DFT results

With LDA, we obtain for Al2Mg3N4 (C2/c) (remark: doubtful) a hole mass (harmonic mean over directions) of 0.784 m_e.

Calculations on SnSi7C8 (Pm) with PBEsol yield a hole mass (harmonic mean over directions) of 0.656 m_e.

Calculations on AlIn4PAs4 (Cm) (-1% biaxial strain in the (010) plane) with r2SCAN yield a hole mass (harmonic mean over directions) of 0.128 m_e, an energy relative to the unstrained cell of 2.119 meV/atom and a mean in-plane stress, positive in tension of -1.274 GPa.

Calculations on BaCaZr2O6 (Imm2) with PBEsol (remark: doubtful) yield a hole mass (harmonic mean over directions) of 2.401 m_e.